{"formula": "wolframite-type nickel molybdate", "sg": "P2/c, #13", "case": "substitutional Rh impurity at the Mo site, substitution level 1/8", "xc": "r²SCAN+rVV10", "remark": "not the ground state", "total magnetic moment per cell [μ_B]": 17, "largest on-site spin moment [μ_B]": 1.633}
{"formula": "ilmenite cadmium metastannate", "case": "substitutional Cu impurity at the Sn site, substitution level 1/8", "xc": "DFT-PBEsol", "total magnetic moment per cell [μ_B]": 1, "largest on-site spin moment [μ_B]": 0.441}
{"formula": "CaNb2O6", "sg": "C2/m", "case": "neutral Ca vacancy, 36-atom cell", "xc": "DFT-PBEsol", "total magnetic moment per cell [μ_B]": 2, "largest on-site spin moment [μ_B]": 0.213}
{"formula": "WZ indium phosphide", "case": "substitutional Ti impurity at the In site, substitution level 1/24", "xc": "r²SCAN+rVV10", "total magnetic moment per cell [μ_B]": 1, "largest on-site spin moment [μ_B]": 0.766}
{"formula": "CsKPdH4", "sg": "I-4m2", "case": "Ba substituting for Cs, 1 in 4", "xc": "DFT (r2SCAN)", "remark": "doubtful", "total magnetic moment per cell [μ_B]": 0.140, "largest on-site spin moment [μ_B]": 0.008}
{"formula": "BaHSI", "sg": "P6₃mc, #186", "case": "neutral vacancy on the H sublattice, 32 atoms/cell", "xc": "LMBJ", "total magnetic moment per cell [μ_B]": 1}
{"formula": "zinc oxide", "sg": "R3m, #160", "case": "neutral vacancy on the Zn sublattice (site 1 of 4), 32 atoms/cell", "xc": "DFT-PBEsol", "remark": "doubtful: the moment doesn't fit the electron count, so bands are partly filled on this k-mesh", "total magnetic moment per cell [μ_B]": 1.363, "largest on-site spin moment [μ_B]": 0.291}
{"formula": "chalcopyrite AgAlSe2", "sg": "I-42d", "case": "Ti substituting for Al, 1 in 10", "xc": "DFT-PBEsol", "total magnetic moment per cell [μ_B]": 0.986, "largest on-site spin moment [μ_B]": 0.776}
{"formula": "chalcopyrite silver indium sulfide", "sg": "I4̄2d, #122", "case": "substitutional vanadium impurity at the Ag site, with 10% vanadium", "xc": "DFT-PBEsol", "remark": "doubtful: the moment doesn't fit the electron count, so bands are partly filled on this k-mesh", "total magnetic moment per cell [μ_B]": 3.037, "largest on-site spin moment [μ_B]": 2.200}
{"formula": "In₅Ga₃P₆Sb₂", "sg": "Fmm2, #42", "case": "neutral vacancy on the In sublattice (next to 4 P), 32 atoms/cell", "xc": "GAM", "remark": "doubtful", "total magnetic moment per cell [μ_B]": 0.448, "largest on-site spin moment [μ_B]": 0.032}
{"formula": "MgNi2O5", "sg": "C2221", "case": "neutral O vacancy (next to 2 Mg and 2 Ni), 32-atom cell", "xc": "DFT (r2SCAN)", "total magnetic moment per cell [μ_B]": 0.001, "largest on-site spin moment [μ_B]": 1.623}
{"formula": "Sr₂CaP₂O₈", "sg": "R3̄m, #166", "case": "substitutional Ge impurity at the P site, substitution level 1/8", "xc": "DFT (r2SCAN)", "total magnetic moment per cell [μ_B]": 1, "largest on-site spin moment [μ_B]": 0.347}
{"formula": "GaAl7N8", "sg": "Fmm2", "case": "neutral Al vacancy (site 2 of 4), 48-atom cell", "xc": "DFT (r2SCAN)", "remark": "doubtful: the moment doesn't fit the electron count, so bands are partly filled on this k-mesh", "total magnetic moment per cell [μ_B]": 2.778, "largest on-site spin moment [μ_B]": 0.427}
{"formula": "In₇GaSe₆S₂", "sg": "P3m1, #156", "case": "substitutional Pb impurity at the In site (site 2 of 7), substitution level 1/21", "xc": "mTASK", "total magnetic moment per cell [μ_B]": 1, "largest on-site spin moment [μ_B]": 0.190}
{"formula": "Sr₃YRhO₆", "sg": "R3̄c, #167", "case": "substitutional Mn impurity at the Rh site, substitution level 1/4", "xc": "r²SCAN+rVV10", "total magnetic moment per cell [μ_B]": 4, "largest on-site spin moment [μ_B]": 3.418}
{"formula": "scheelite-type SrMoO4", "sg": "I41/a", "case": "Ti substituting for Sr, 1 in 8", "xc": "BEEF-vdW", "total magnetic moment per cell [μ_B]": 2.002, "largest on-site spin moment [μ_B]": 1.514}
{"formula": "ordered Cd₀.₇₅Zn₀.₂₅O", "sg": "Pmn2₁, #31", "case": "substitutional P impurity at the O site (site 2 of 3), substitution level 1/16", "xc": "r²SCAN+rVV10", "total magnetic moment per cell [μ_B]": 1.003, "largest on-site spin moment [μ_B]": 0.353}
{"formula": "macedonite (lead titanate)", "case": "substitutional Cu impurity at the Ti site, substitution level 1/8", "xc": "DFT (r2SCAN)", "remark": "doubtful: the moment doesn't fit the electron count, so bands are partly filled on this k-mesh", "total magnetic moment per cell [μ_B]": 2.852, "largest on-site spin moment [μ_B]": 0.985}
{"formula": "orthorhombic calcium zirconate", "sg": "Pnma, #62", "case": "substitutional Mo impurity at the Ca site, substitution level 1/8", "xc": "DFT-PBEsol", "total magnetic moment per cell [μ_B]": 4, "largest on-site spin moment [μ_B]": 2.254}
{"formula": "quartz (silica)", "sg": "P3₂21, #154", "case": "substitutional Be impurity at the Si site, substitution level 1/9", "xc": "DFT (r2SCAN)", "total magnetic moment per cell [μ_B]": 2, "largest on-site spin moment [μ_B]": 0.403}
{"formula": "ZrSiO4", "sg": "I41/amd", "case": "H substituting for O, 1 in 24", "xc": "r²SCAN+rVV10", "total magnetic moment per cell [μ_B]": 1, "largest on-site spin moment [μ_B]": 0.213}
{"formula": "Al₄CN₂O", "sg": "I4̄2m, #121", "case": "neutral vacancy on the C sublattice, 40 atoms/cell", "xc": "mBEEF", "total magnetic moment per cell [μ_B]": 2, "largest on-site spin moment [μ_B]": 0.083}
{"formula": "NbVO₅", "sg": "Pnma, #62", "case": "substitutional Mn impurity at the Nb site, substitution level 1/4", "xc": "DFT-PBEsol", "total magnetic moment per cell [μ_B]": 2, "largest on-site spin moment [μ_B]": 1.684}
{"formula": "potassium sulfite", "sg": "P3̄m1, #164", "case": "substitutional Ra impurity at the K site (site 3 of 3), substitution level 1/12", "xc": "DFT (LDA)", "total magnetic moment per cell [μ_B]": 1, "largest on-site spin moment [μ_B]": 0.097}